Computed values

crystal; case; method; remark; mixing energy relative to isostructural WS2 and MoS2 sheets [meV per atom]
W3MoS8; 2D form; GFN1-xTB (tight binding); doubtful: the cell and its end members may not have kept one structure; -2.482
WMo3S8; 2D form; HSEsol; doubtful: it includes the strain energy of another functional's geometry; -1.516
WMoS4; 2D form; revPBE; doubtful: it includes the strain energy of another functional's geometry; -2.147